Relaxed structures from a DFT study of interstitial B in Mg3CdTe4 (P-43m)

They can include metastable forms and reference structures, such as a clean host or a free molecule. Learned potentials proposed many of the starting structures, and made any amorphous part.

A periodic cell (BCd6Mg18Te24, charge -2, atomic moments summing to 0.4 μB), relaxed in r2SCAN+rVV10 with forces of up to 0.10 eV/Å left:
49
Lattice="6.4584 -6.4584 6.4584 6.4584 -6.4584 -6.4584 6.4584 12.9167 0" pbc="T T T"
Te 8.106 -4.817 -4.879
Te 11.292 4.844 -4.888
Te 11.25 -1.71 -4.793
Te 8.121 1.591 -4.833
Mg 6.514 -3.193 -3.329
Mg 9.617 6.406 -3.343
Mg 9.64 -0.083 -3.197
Mg 6.527 3.207 -3.204
Mg 12.811 3.26 -3.167
Mg 9.634 -6.342 -3.126
Te 10.899 8.459 -2.102
Te 11.317 -4.773 -1.567
Te 14.583 -1.677 -1.648
Te 4.949 1.619 -1.567
Te 11.192 1.603 -1.621
Te 8.159 4.804 -1.567
Te 14.534 4.819 -1.639
Te 8.095 -1.724 -1.537
Te 8.164 11.206 -1.443
Cd 13.067 -6.534 -0.158
Mg 9.778 -9.689 -0.11
Cd 12.929 -0.01 -0.081
Mg 3.201 3.255 -0.095
Mg 16.183 -3.273 -0.008
Cd 6.55 -6.433 0.055
B 4.976 -4.904 0.056
Mg 9.746 -3.271 0.149
Cd 6.51 -0.013 0.1
Mg 9.758 3.226 0.128
Cd 6.461 6.395 0.083
Mg 3.344 -3.315 0.329
Te 11.367 -8.059 1.522
Te 14.556 1.643 1.497
Te 11.379 -1.602 1.677
Te 8.169 1.605 1.715
Te 4.825 -1.413 1.809
Te 11.391 4.632 1.813
Te 7.938 8.051 1.793
Te 8.437 -4.921 1.871
Mg 5.825 -4.03 1.98
Mg 6.476 3.187 3.239
Mg 9.731 6.401 3.152
Mg 9.693 -0.099 3.338
Mg 9.862 -6.639 3.408
Mg 13.066 3.128 3.357
Te 4.873 -4.792 4.635
Te 8.031 -1.802 4.671
Te 11.335 1.548 4.88
Cd 6.451 -6.396 6.327

A periodic cell (BCd6Mg18Te24, charge +3), relaxed in r2SCAN+rVV10:
49
Lattice="6.4584 -6.4584 6.4584 6.4584 -6.4584 -6.4584 6.4584 12.9167 0" pbc="T T T"
Te 8.062 -4.861 -4.867
Te 11.248 -1.652 -4.864
Te 8.106 1.648 -4.838
Te 11.268 4.813 -4.792
Mg 9.647 -6.433 -3.256
Mg 6.43 -3.284 -3.305
Mg 12.82 -3.236 -3.254
Mg 9.734 0.034 -3.298
Mg 12.902 3.215 -3.248
Mg 6.732 3.286 -3.17
Mg 9.719 6.452 -3.219
Te 4.589 1.841 -1.909
Te 8.007 -1.556 -1.787
Te 8.159 -8.16 -1.665
Te 11.241 -4.842 -1.659
Te 14.559 -1.753 -1.679
Te 4.827 -4.782 -1.623
Te 11.246 1.636 -1.619
Te 17.678 1.566 -1.623
Te 8.166 4.89 -1.54
Te 7.988 11.17 -1.549
Cd 13.283 0.279 -0.372
Cd 12.614 6.088 -0.368
Mg 9.596 -3.187 -0.287
Mg 16.189 -3.234 0.019
Cd 19.309 -0.027 0.015
Mg 9.713 3.233 0.048
Mg 16.144 3.17 0.034
Cd 6.417 6.465 0.009
Mg 9.603 9.585 0.036
Cd 12.798 -6.36 0.113
Mg 3.039 3.36 0.053
Cd 6.723 -0.337 0.305
Te 11.244 -8.124 1.632
Te 4.729 -1.674 1.617
Te 8.051 1.662 1.624
Te 14.543 1.597 1.677
Te 11.308 4.813 1.68
Te 8.038 8.032 1.673
Te 8.321 -4.608 1.866
Te 11.026 -1.911 1.858
B 10.061 -3.646 2.829
Mg 12.883 3.163 3.238
Mg 9.648 6.42 3.21
Mg 9.595 -6.762 3.297
Mg 6.281 -3.145 3.38
Mg 9.515 0.086 3.373
Te 11.259 1.603 4.827
Te 7.907 -1.535 4.902

A periodic cell (BCd6Mg18Te24, charge +3), relaxed in r2SCAN+rVV10:
49
Lattice="6.4584 -6.4584 6.4584 6.4584 -6.4584 -6.4584 6.4584 12.9167 0" pbc="T T T"
Te 8.05 -4.779 -4.781
Te 11.27 -1.633 -4.831
Te 8.32 1.904 -4.671
Te 11.025 4.601 -4.661
B 9.284 3.642 -3.706
Mg 9.696 -6.406 -3.255
Mg 6.451 -3.146 -3.227
Mg 9.759 6.756 -3.202
Mg 9.817 -0.057 -3.079
Mg 13.051 3.165 -3.084
Te 8.313 4.602 -1.972
Te 11.246 -4.693 -1.688
Te 14.556 -1.598 -1.684
Te 17.651 1.718 -1.66
Te 8.114 -8.001 -1.636
Te 4.89 -4.715 -1.571
Te 8.076 -1.586 -1.639
Te 11.44 1.548 -1.555
Te 4.731 1.588 -1.54
Cd 12.546 -6.704 -0.367
Mg 16.208 -3.277 -0.356
Mg 9.663 -9.594 0.02
Cd 6.495 -6.408 0.014
Mg 9.61 -3.21 0.002
Mg 3.282 -3.119 0.011
Cd 6.468 0.004 0.018
Mg 9.837 3.119 0.033
Mg 3.177 3.252 0.031
Cd 13.021 -0.085 0.11
Cd 6.156 6.824 0.328
Te 11.241 -1.643 1.6
Te 8.094 1.676 1.589
Te 14.568 1.693 1.618
Te 11.27 4.881 1.573
Te 8.161 8.161 1.619
Te 11.264 -8.024 1.67
Te 8.076 -4.788 1.664
Te 4.838 -1.57 1.665
Mg 9.621 -0.02 3.138
Mg 12.918 3.313 3.134
Mg 9.63 -6.424 3.239
Mg 12.617 -3.296 3.25
Mg 6.441 -3.194 3.211
Mg 6.508 3.257 3.189
Mg 9.703 6.461 3.199
Te 11.374 1.548 4.643
Te 8.107 -1.61 4.824
Te 14.518 4.807 4.825
Cd 6.742 -6.069 6.1

A periodic cell (BCd6Mg18Te24, charge +2, atomic moments summing to 0.6 μB), relaxed in r2SCAN+rVV10 with forces of up to 0.20 eV/Å left:
49
Lattice="6.4584 -6.4584 6.4584 6.4584 -6.4584 -6.4584 6.4584 12.9167 0" pbc="T T T"
Cd 6.376 -6.36 -6.32
Te 11.326 -1.674 -4.782
Te 8.148 1.58 -4.806
Te 8.121 -4.852 -4.716
Te 11.361 4.792 -4.695
Mg 9.5 6.376 -3.405
Mg 6.549 -3.081 -3.297
Mg 9.668 -0.099 -3.205
Mg 6.572 3.174 -3.153
Mg 9.709 -6.44 -3.079
Mg 12.956 3.182 -3.068
Te 10.675 8.678 -2.174
Te 11.393 -4.821 -1.651
Te 14.728 -1.715 -1.664
Te 11.262 -11.237 -1.568
Te 11.296 1.525 -1.643
Te 4.881 1.61 -1.58
Te 8.096 -1.688 -1.503
Te 8.202 4.828 -1.514
Te 8.002 -7.982 -1.227
Cd 11.751 6.899 -0.644
Cd 13.077 -6.466 -0.12
Cd 12.849 -0.26 -0.13
Mg 9.707 -3.394 -0.01
Mg 9.844 3.165 0.013
Mg 16.249 -3.283 0.081
Mg 3.063 -2.987 0.109
Cd 6.498 0.02 0.098
Mg 3.275 3.177 0.061
Cd 6.497 6.452 0.101
Mg 16.2 3.165 0.185
B 6.957 -6.955 0.51
Te 7.975 -5.209 1.525
Te 14.386 1.519 1.473
Te 11.366 -7.987 1.556
Te 11.708 4.857 1.623
Te 11.307 -1.819 1.658
Te 4.829 -1.63 1.738
Te 8.239 1.62 1.666
Te 8.175 8.114 1.72
Mg 6.453 -3.336 3.218
Mg 9.781 -0.099 3.226
Mg 6.57 3.216 3.205
Mg 9.803 -6.524 3.315
Mg 9.814 6.463 3.262
Mg 13.129 3.035 3.412
Te 8.169 -1.779 4.763
Te 7.972 -7.921 4.876
Te 11.329 1.566 4.866

A periodic cell (BCd6Mg18Te24, charge +2, atomic moments summing to 0.5 μB), relaxed in r2SCAN+rVV10 with forces of up to 0.15 eV/Å left:
49
Lattice="6.4584 -6.4584 6.4584 6.4584 -6.4584 -6.4584 6.4584 12.9167 0" pbc="T T T"
Te 11.132 4.936 -4.869
Te 8.021 -4.835 -4.813
Te 8.162 1.495 -4.742
Te 11.563 -1.876 -4.503
Mg 9.746 -6.315 -3.253
Mg 6.355 -3.205 -3.317
Mg 12.89 3.449 -3.295
Mg 6.496 3.076 -3.186
Mg 9.56 6.537 -3.218
Mg 9.767 -0.122 -3.14
B 12.8 -2.924 -2.89
Te 11.595 -4.553 -1.824
Te 11.349 1.702 -1.768
Te 8.06 -1.737 -1.69
Te 7.971 4.861 -1.652
Te 11.175 8.156 -1.65
Te 8.064 -7.928 -1.638
Te 14.161 -1.583 -1.57
Te 4.769 1.579 -1.628
Te 17.602 1.644 -1.628
Mg 9.635 3.171 -0.207
Cd 13.002 -6.409 -0.076
Mg 9.687 -3.276 -0.073
Cd 6.281 -0.213 -0.115
Mg 9.605 -9.586 -0.023
Mg 3.17 -3.142 -0.012
Cd 19.3 0.048 -0.032
Cd 12.799 6.541 -0.024
Mg 16 -3.221 0.121
Cd 6.426 6.402 0.113
Mg 3.318 3.118 0.153
Cd 12.613 0.264 0.254
Te 8.33 1.213 1.286
Te 11.259 -7.98 1.531
Te 8.034 -4.817 1.595
Te 11.369 -1.831 1.607
Te 7.957 8.215 1.577
Te 4.78 -1.667 1.726
Te 14.458 1.773 1.672
Te 10.981 4.775 1.709
Mg 8.849 3.059 3.137
Mg 9.615 -6.457 3.184
Mg 9.71 -0.308 3.173
Mg 9.469 6.602 3.227
Mg 6.449 -3.27 3.292
Mg 12.785 3.28 3.302
Te 11.043 1.622 4.804
Te 14.463 4.872 4.811
Te 8.158 -1.752 4.932

A periodic cell (BCd6Mg18Te24, charge +1), relaxed in r2SCAN+rVV10 with forces of up to 0.17 eV/Å left:
49
Lattice="6.4584 -6.4584 6.4584 6.4584 -6.4584 -6.4584 6.4584 12.9167 0" pbc="T T T"
Te 8.473 -5 -5.109
Te 11.272 -1.591 -4.751
Te 10.616 4.582 -4.504
Mg 6.582 -3.433 -3.434
Mg 6.582 3.287 -3.269
Mg 12.776 3.298 -3.258
Mg 9.878 -6.62 -3.209
Mg 9.647 0.01 -3.181
Mg 9.409 6.605 -3.057
Te 11.314 -4.86 -1.651
Te 4.864 -4.812 -1.72
Te 8.117 -1.807 -1.736
Te 5.063 1.609 -1.668
Te 17.484 1.711 -1.705
Te 14.446 4.912 -1.727
Te 14.447 -1.54 -1.648
Te 11.23 1.676 -1.606
Te 1.962 -1.356 -1.538
Te 7.979 4.88 -1.473
Mg 3.527 3.317 -0.161
Cd 12.906 -6.587 -0.074
Mg 15.872 -3.324 -0.08
Cd 6.434 -6.413 0.015
Mg 9.728 -3.263 -0.001
B 1.067 -0.057 0.02
Cd 6.602 -0.115 -0.033
Mg 15.938 3.29 -0.042
Mg 3.42 -3.241 0.053
Cd 12.852 0.082 0.064
Mg 9.687 3.286 0.054
Cd 6.323 6.562 0.051
Cd 18.3 -0.199 0.209
Te 11.329 -8.276 1.536
Te 7.995 8.277 1.541
Te 14.454 -4.962 1.616
Te 8.186 -4.902 1.645
Te 11.293 -1.649 1.649
Te 8.112 1.618 1.626
Te 5.042 -1.744 1.685
Te 14.4 1.812 1.739
Te 11.239 4.942 1.69
Mg 10.033 -6.387 3.083
Mg 9.483 6.55 3.129
Mg 9.734 0.034 3.213
Mg 6.469 3.218 3.211
Mg 6.577 -3.389 3.331
Mg 12.892 3.494 3.395
Te 8.192 -1.675 4.798
Te 11.242 1.759 4.824

A periodic cell (BCd6Mg18Te24, charge +1), relaxed in r2SCAN+rVV10 with forces of up to 0.11 eV/Å left:
49
Lattice="6.4584 -6.4584 6.4584 6.4584 -6.4584 -6.4584 6.4584 12.9167 0" pbc="T T T"
Te 11.317 4.753 -5.008
Te 8.019 -4.828 -4.87
Te 11.201 -1.532 -4.785
Mg 12.96 3.167 -3.523
Mg 6.458 -3.126 -3.323
Mg 9.498 -6.493 -3.235
Mg 12.784 -3.238 -3.246
Mg 9.639 0.169 -3.228
Mg 10.433 5.668 -2.536
Te 14.533 -1.635 -1.782
Te 11.148 -4.875 -1.67
Te 4.851 -4.732 -1.694
Te 8.047 -1.51 -1.668
Te 7.95 4.769 -1.656
Te 4.765 1.668 -1.633
Te 11.477 1.814 -1.488
Te 14.26 4.679 -1.479
B 11.801 4.255 -1.147
Mg 16.104 -3.241 -0.144
Mg 9.675 -3.128 -0.089
Cd 6.349 6.475 -0.069
Mg 9.634 9.729 -0.1
Cd 12.875 -6.433 -0.037
Cd 6.338 0.012 0.021
Mg 9.42 3.177 -0.01
Mg 3.189 3.271 0.022
Cd 6.544 -6.014 0.065
Cd 13.183 0.033 0.104
Mg 16.072 3.029 0.053
Te 11.497 4.658 1.301
Te 11.21 -8.098 1.521
Te 11.295 -1.559 1.514
Te 8.16 7.99 1.487
Te 14.512 -4.758 1.565
Te 4.687 -1.635 1.65
Te 8.206 -4.651 1.736
Te 7.993 1.585 1.69
Te 14.874 1.345 1.844
Mg 9.734 6.334 3.039
Mg 12.809 -3.23 3.142
Mg 13.097 3.026 3.071
Mg 9.713 -6.481 3.217
Mg 6.39 -3.158 3.246
Mg 9.684 -0.039 3.193
Te 11.276 1.66 4.695
Te 14.488 4.821 4.706
Te 11.202 8.045 4.685
Te 8.066 -1.61 4.824
Cd 6.433 -6.422 6.33

A periodic cell (BCd6Mg18Te24, atomic moments summing to 0.5 μB), relaxed in r2SCAN+rVV10:
49
Lattice="6.4584 -6.4584 6.4584 6.4584 -6.4584 -6.4584 6.4584 12.9167 0" pbc="T T T"
Cd 12.928 6.309 -6.355
Te 8.152 -4.872 -4.893
Te 11.08 -1.525 -4.737
Te 11.252 4.749 -4.735
Mg 9.725 6.549 -3.266
Mg 6.515 -3.352 -3.243
Mg 12.817 -3.04 -3.146
Mg 9.566 0.155 -3.117
Mg 12.992 3.306 -3.078
Te 8.251 -7.948 -1.729
Te 11.302 -4.844 -1.684
Te 8.024 5.042 -1.654
Te 4.916 -4.902 -1.579
Te 1.688 -1.686 -1.582
Te 8.088 -1.723 -1.605
Te 14.51 -1.542 -1.56
Te 11.232 1.732 -1.561
Te 17.717 1.517 -1.43
Te 5.006 1.848 -1.43
Mg 9.665 3.467 -0.076
Mg 9.635 -9.579 -0.017
Cd 6.614 -6.601 0.029
Cd 12.863 -6.464 0.023
Mg 9.696 -3.341 0.008
Mg 16.083 -3.196 0.03
Mg 3.103 3.371 -0.009
Cd 6.207 6.489 -0.011
Mg 9.551 9.404 -0.029
Cd 12.861 0.082 0.064
Cd 6.21 -0.995 0.271
B 5.803 1.239 0.645
Te 7.849 1.935 1.43
Te 11.149 -1.568 1.62
Te 14.536 1.716 1.649
Te 11.326 -8.119 1.722
Te 14.444 -4.758 1.664
Te 11.262 4.894 1.688
Te 7.889 7.992 1.674
Te 8.216 -4.927 1.767
Te 4.486 -2.254 1.99
Mg 4.209 0.529 2.247
Mg 9.459 0.139 3.063
Mg 12.916 -3.026 3.209
Mg 12.886 3.267 3.252
Mg 9.646 6.527 3.272
Mg 9.858 -6.47 3.43
Mg 6.501 -3.489 3.405
Te 8.006 -1.555 4.731
Te 11.111 1.682 4.732

A periodic cell (BCd6Mg18Te24, atomic moments summing to 0.5 μB), relaxed in r2SCAN+rVV10 with forces of up to 0.10 eV/Å left:
49
Lattice="6.4584 -6.4584 6.4584 6.4584 -6.4584 -6.4584 6.4584 12.9167 0" pbc="T T T"
Te 7.96 -4.878 -4.789
Te 11.13 4.987 -4.779
Te 11.004 -2.127 -4.535
Mg 10.646 0.631 -4.139
Mg 12.798 3.328 -3.275
Mg 9.669 -6.397 -3.191
Mg 6.531 3.185 -3.23
Mg 12.956 -3.418 -3.075
Mg 6.577 -3.114 -3.1
Mg 9.648 6.651 -3.129
Te 14.476 -1.503 -1.732
Te 8.288 -1.442 -1.748
Te 17.635 1.719 -1.722
Te 4.858 -4.707 -1.568
Te 4.948 1.602 -1.585
Te 11.31 1.675 -1.625
Te 8.14 4.804 -1.609
Te 14.504 4.865 -1.642
Te 11.265 -4.893 -1.463
Mg 3.294 -2.963 -0.1
Mg 9.654 -9.613 -0.001
Cd 6.48 -6.402 0.032
Mg 9.661 -3.075 -0.026
Mg 16.034 -3.034 -0.018
Cd 6.66 -0.084 0.016
Cd 12.898 0.047 0.042
Cd 19.213 0.074 -0.023
Mg 3.135 3.008 -0.041
Mg 9.719 3.2 0.046
Cd 12.948 -6.545 0.08
Cd 6.283 5.637 0.246
B 5.795 7.859 0.798
Te 7.977 8.364 1.397
Te 14.605 -4.797 1.565
Te 8.118 -4.729 1.622
Te 11.231 4.915 1.65
Te 11.287 -8.131 1.697
Te 11.338 -1.601 1.723
Te 4.861 -1.529 1.675
Te 14.509 1.732 1.662
Te 8.233 1.594 1.777
Mg 9.546 6.607 3.095
Mg 9.774 -6.333 3.177
Mg 6.475 -3.171 3.228
Mg 12.972 3.421 3.239
Mg 9.869 0.041 3.437
Te 8.092 -7.86 4.798
Te 8.163 -1.644 4.864
Te 11.503 1.863 5.081

A periodic cell (BCd6Mg18Te24, charge -1), relaxed in r2SCAN+rVV10 with forces of up to 0.11 eV/Å left:
49
Lattice="6.4584 -6.4584 6.4584 6.4584 -6.4584 -6.4584 6.4584 12.9167 0" pbc="T T T"
Cd 12.933 6.311 -6.35
Te 8.091 -4.9 -4.823
Te 11.132 -1.379 -4.656
Te 11.232 4.754 -4.742
Mg 9.691 6.538 -3.254
Mg 6.48 -3.322 -3.247
Mg 12.808 -3 -3.144
Mg 9.473 0.183 -3.083
Mg 12.953 3.309 -3.076
Te 8.216 -7.976 -1.708
Te 11.355 -4.873 -1.674
Te 5.07 1.725 -1.71
Te 1.708 -1.683 -1.578
Te 8.056 -1.736 -1.595
Te 14.514 -1.5 -1.551
Te 11.166 1.781 -1.55
Te 7.989 5.023 -1.647
Te 11.33 8.031 -1.587
Te 17.754 1.505 -1.454
Cd 12.98 -6.563 -0.059
Mg 9.639 -9.626 -0.046
Mg 9.694 -3.366 -0.031
Mg 16.09 -3.19 0
Cd 12.817 0.118 0.033
Mg 9.572 3.434 0.007
Cd 13.027 6.329 0.007
Cd 6.205 6.553 -0.036
Mg 9.62 9.484 0.04
Cd 6.155 -0.795 0.245
Mg 3.648 2.987 0.313
B 5.551 1.362 0.596
Te 7.731 1.916 1.457
Te 11.323 -8.142 1.64
Te 14.443 -4.739 1.603
Te 11.104 -1.532 1.566
Te 14.514 1.713 1.647
Te 8.18 -4.928 1.722
Te 11.237 4.899 1.688
Te 7.896 8.045 1.662
Te 4.579 -2.255 2.071
Mg 4.159 0.522 2.266
Mg 12.896 -2.981 3.117
Mg 9.354 0.085 3.079
Mg 9.839 -6.502 3.322
Mg 12.884 3.288 3.255
Mg 9.643 6.559 3.261
Mg 6.624 -3.433 3.489
Te 11.086 1.691 4.68
Te 8.279 -1.726 4.923

A periodic cell (BCd6Mg18Te24, charge -1), relaxed in r2SCAN+rVV10 with forces of up to 0.13 eV/Å left:
49
Lattice="6.4584 -6.4584 6.4584 6.4584 -6.4584 -6.4584 6.4584 12.9167 0" pbc="T T T"
Cd 12.977 6.315 -6.35
Te 8.139 -4.955 -4.775
B 12.828 1.359 -4.795
Te 8.225 1.591 -4.811
Te 11.257 4.67 -4.841
Mg 10.747 0.647 -3.85
Mg 9.707 6.371 -3.268
Mg 9.709 -6.62 -3.194
Mg 12.765 -3.336 -3.201
Mg 6.607 -3.219 -3.193
Mg 6.526 3.14 -3.21
Mg 12.703 2.999 -3.015
Te 8.301 -1.565 -1.817
Te 4.89 -4.881 -1.738
Te 14.365 -1.586 -1.668
Te 4.84 1.517 -1.684
Te 14.464 4.754 -1.581
Te 7.995 4.915 -1.637
Te 11.369 -11.353 -1.493
Te 11.256 -4.977 -1.543
Te 11.023 1.68 -1.265
Cd 6.568 -0.169 -0.165
Cd 6.233 6.67 -0.229
Mg 3.361 -3.252 -0.138
Mg 9.616 -3.237 -0.084
Mg 16.019 -3.207 -0.118
Cd 6.463 -6.446 0.01
Mg 3.212 3.064 -0.037
Mg 16.142 3.204 0.01
Cd 13.01 -6.523 0.07
Cd 12.803 0.002 0.098
Mg 9.414 3.368 0.19
Te 4.809 4.612 1.529
Te 8.096 -4.842 1.643
Te 4.899 -1.685 1.583
Te 7.916 1.553 1.646
Te 14.562 1.591 1.645
Te 11.327 -8.173 1.651
Te 11.27 -1.787 1.654
Te 11.226 4.904 1.653
Te 8.495 8.465 1.983
Mg 9.566 -0.131 3.09
Mg 12.867 3.216 3.141
Mg 9.691 -6.53 3.183
Mg 6.432 -3.306 3.247
Mg 9.738 6.417 3.411
Te 11.006 1.72 4.514
Te 8.085 -1.731 4.831
Te 14.536 4.74 4.789

A periodic cell (BCd6Mg18Te24, charge -1, atomic moments summing to 0.9 μB), relaxed in r2SCAN+rVV10 with forces of up to 0.11 eV/Å left:
49
Lattice="6.4584 -6.4584 6.4584 6.4584 -6.4584 -6.4584 6.4584 12.9167 0" pbc="T T T"
Cd 12.889 6.376 -6.373
Te 8.082 -4.958 -4.778
Te 8.25 1.561 -4.779
Te 11.135 4.849 -4.812
B 12.779 1.3 -4.692
Mg 10.775 0.534 -3.838
Mg 9.725 -6.553 -3.197
Mg 12.828 -3.341 -3.212
Mg 6.59 -3.206 -3.175
Mg 12.68 3.142 -3.204
Mg 6.547 3.152 -3.224
Mg 9.638 6.505 -3.179
Te 8.306 -1.556 -1.807
Te 4.871 -4.815 -1.654
Te 14.428 -1.625 -1.67
Te 4.867 1.508 -1.707
Te 14.481 4.761 -1.663
Te 11.34 -11.299 -1.558
Te 7.996 4.905 -1.58
Te 11.297 -4.951 -1.538
Te 11.148 1.722 -1.351
Mg 9.641 -3.222 -0.083
Mg 16.068 -3.224 -0.056
Mg 3.303 -3.136 -0.112
Cd 6.6 -0.147 -0.148
Mg 3.119 2.97 -0.13
Cd 12.855 -0.003 0.049
Mg 16.123 3.225 -0.018
Cd 6.106 6.335 -0.011
Cd 12.926 6.431 -0.01
Cd 13.028 -6.521 0.081
Mg 9.502 3.324 0.148
Te 11.322 -8.179 1.638
Te 8.102 -4.846 1.606
Te 11.304 -1.755 1.643
Te 4.891 -1.626 1.581
Te 7.998 1.56 1.648
Te 14.537 1.64 1.637
Te 4.641 4.438 1.577
Te 11.259 4.86 1.665
Te 8.444 8.309 1.834
Mg 9.647 -0.093 3.139
Mg 9.695 -6.522 3.16
Mg 6.434 -3.284 3.189
Mg 12.863 3.195 3.202
Mg 9.743 6.415 3.369
Te 11.133 1.639 4.685
Te 8.081 -1.717 4.791
Te 14.497 4.818 4.788

A periodic cell (BCd12Mg36Te48, charge -1), relaxed in r2SCAN+rVV10:
97
Lattice="6.4584 12.9167 6.4584 6.4584 6.4584 -12.9167 -6.4584 12.9167 -6.4584" pbc="T T T"
Cd 0.045 19.391 -19.313
Mg 3.262 12.895 -16.1
Mg 0.103 16.182 -16.031
Te 1.797 17.834 -14.647
Te 4.85 27.602 -14.46
Te 4.86 14.373 -14.36
Mg 3.212 16.185 -12.973
Cd 0.116 19.249 -12.966
Mg 3.208 22.593 -12.966
Cd 6.405 25.749 -12.966
Cd 0.033 12.937 -12.881
Mg -3.2 16.126 -12.866
Cd 6.448 19.42 -12.918
Mg 3.279 9.697 -12.841
Cd 6.561 12.749 -12.792
Te 1.688 14.57 -11.259
Te 8.041 14.668 -11.278
Te -1.611 17.753 -11.272
Te 4.785 17.812 -11.288
Te 8.1 21.037 -11.268
Te 1.581 21.071 -11.306
Te 4.773 24.167 -11.281
Te 7.974 27.306 -11.222
Te 4.823 11.247 -11.125
Mg 6.415 16.243 -9.687
Mg 0.124 16.27 -9.723
Mg 3.245 19.518 -9.72
Mg 6.475 22.649 -9.679
Mg 3.243 25.864 -9.691
Mg 3.267 6.45 -9.616
Mg 6.521 9.64 -9.617
Mg -0.001 9.652 -9.647
Mg 3.18 12.921 -9.587
Mg 9.606 13.157 -9.563
Mg 9.702 19.434 -9.647
Mg -3.097 12.974 -9.531
Te 8.086 11.358 -8.072
Te 4.814 14.61 -8.089
Te 8.087 17.795 -8.067
Te 1.645 17.929 -8.102
Te 4.828 21.096 -8.058
Te 1.614 24.267 -8.077
Te 4.844 27.467 -8.07
Te 4.873 8.061 -8.021
Te 1.586 11.229 -7.987
Te -1.366 14.674 -8.031
Te 11.325 21.028 -8.039
Te 8.117 24.177 -8.031
Mg 3.253 16.313 -6.545
Cd 0.031 19.585 -6.464
Cd -0.003 6.421 -6.405
Mg 3.248 9.631 -6.414
Cd 6.429 12.966 -6.434
Mg 9.687 16.245 -6.378
Cd 6.468 19.453 -6.435
Mg 3.243 22.712 -6.427
Cd -0.287 12.223 -6.133
Mg -2.804 16.047 -6.114
B -0.823 14.402 -5.649
Te 1.542 14.724 -5.056
Te 1.69 7.999 -4.764
Te 4.76 11.357 -4.818
Te -4.769 14.551 -4.783
Te 8.085 14.592 -4.804
Te 4.841 17.786 -4.814
Te -1.674 18.163 -4.754
Te 8.13 21.008 -4.765
Te 1.687 21.115 -4.772
Te 4.862 24.238 -4.755
Te 11.337 17.754 -4.742
Te -1.921 10.645 -4.443
Mg -2.314 13.392 -4.106
Mg -0.271 16.136 -3.54
Mg 3.071 13.015 -3.334
Mg 6.438 9.77 -3.245
Mg 6.438 16.168 -3.206
Mg 3.167 19.331 -3.203
Mg 0.035 22.694 -3.179
Mg 0.098 3.269 -3.119
Mg 3.251 6.367 -3.125
Mg 0.077 9.44 -3.025
Te 4.788 8.193 -1.664
Te 1.612 11.328 -1.657
Te -1.623 14.571 -1.662
Te 4.741 14.571 -1.67
Te 1.504 17.666 -1.739
Te 8.103 17.713 -1.595
Te 4.818 20.931 -1.631
Te 1.723 24.221 -1.551
Te 1.809 4.69 -1.442
Mg 3.234 9.768 0.022
Cd 6.445 13.011 0.015
Mg 3.161 16.213 -0.036
Mg 3.111 22.367 0.026
Te 4.844 11.348 1.665
Te 8.15 14.537 1.732
Te 4.835 17.682 1.678

A periodic cell (BCd12Mg36Te48, charge -1), relaxed in r2SCAN+rVV10 with forces of up to 0.10 eV/Å left:
97
Lattice="6.4584 12.9167 6.4584 6.4584 6.4584 -12.9167 -6.4584 12.9167 -6.4584" pbc="T T T"
Te 1.537 21.017 -17.695
Mg 3.206 19.408 -16.164
Mg 3.252 12.94 -16.119
Te 1.627 17.75 -14.564
Te 4.776 21.041 -14.558
Te 4.663 27.493 -14.244
Mg 3.252 16.17 -12.951
Mg 3.123 22.723 -13.041
Cd 6.391 6.476 -12.863
Mg 3.229 9.729 -12.904
Cd 0.035 12.998 -12.934
Cd -0.016 19.404 -12.94
Cd 6.407 19.417 -12.949
Cd 6.417 25.847 -12.819
Te 4.846 11.322 -11.289
Te 1.65 14.61 -11.293
Te -1.659 17.728 -11.345
Te 4.863 17.724 -11.296
Te 1.647 21.046 -11.346
Te 8.072 21.011 -11.288
Te 4.77 24.162 -11.266
Mg 3.21 19.361 -9.771
Mg -0.023 9.73 -9.7
Mg 3.245 12.955 -9.707
Mg 6.533 16.118 -9.714
Mg -0.047 16.155 -9.699
Mg 9.662 19.367 -9.7
Mg 6.46 22.617 -9.703
Mg 3.174 25.829 -9.715
Mg 6.443 29.072 -9.691
Mg 3.19 6.522 -9.633
Mg 6.517 9.819 -9.596
Te 8.248 11.486 -8.286
Te -1.696 14.511 -8.155
Te 1.58 17.795 -8.154
Te 4.815 20.989 -8.166
Te 4.815 8.158 -8.09
Te 1.624 11.323 -8.122
Te 4.82 14.61 -8.122
Te 8.061 17.769 -8.067
Te 11.225 21.013 -8.089
Te 1.554 24.195 -8.125
Te 8.087 24.221 -8.098
Te 4.793 27.461 -8.131
Cd 6.536 12.889 -6.619
Cd -0.142 19.442 -6.613
Mg 3.323 22.707 -6.612
Mg 3.21 9.734 -6.463
Cd -0.024 12.958 -6.487
Mg -3.35 16.049 -6.512
Mg 3.177 16.206 -6.522
Cd 6.423 19.422 -6.455
Mg 9.543 16.227 -6.287
Te 1.564 8.136 -4.888
Te -1.675 11.321 -4.862
Te 4.834 11.363 -4.911
Te 1.627 14.591 -4.867
Te -1.73 17.544 -4.925
Te 4.853 24.263 -4.875
Te 7.969 14.542 -4.767
Te 4.782 17.762 -4.843
B -0.054 20.803 -4.846
Te 8.072 21.046 -4.824
Te 11.226 17.785 -4.735
Te 2.045 21.495 -4.47
Mg -2.154 20.101 -3.934
Mg 3.124 6.426 -3.357
Mg -0.039 9.724 -3.264
Mg 6.407 9.7 -3.341
Mg 3.23 12.95 -3.298
Mg -0.056 16.146 -3.283
Mg 6.372 16.155 -3.206
Mg 3.261 19.345 -3.16
Mg 3.147 25.764 -3.246
Mg -0.223 22.482 -3.102
Te 4.655 8.151 -1.881
Te 1.587 4.803 -1.694
Te 1.58 11.373 -1.72
Te 1.534 17.787 -1.653
Te -1.587 8.096 -1.619
Te 4.755 14.563 -1.614
Te 8.04 17.749 -1.642
Te 4.818 21.054 -1.622
Te 1.489 24.223 -1.614
Mg 3.192 9.759 -0.14
Cd 0.102 6.476 0.034
Cd 6.414 12.925 0.014
Mg 9.655 16.13 -0.04
Mg 3.142 16.175 -0.025
Cd 6.41 19.384 -0.017
Mg 3.16 22.657 -0.035
Te 1.78 8.128 1.606
Te 4.779 11.272 1.611
Te 8.064 14.554 1.621
Te 4.767 17.748 1.605
Te 1.66 21.026 1.66
Mg 6.385 16.131 3.202
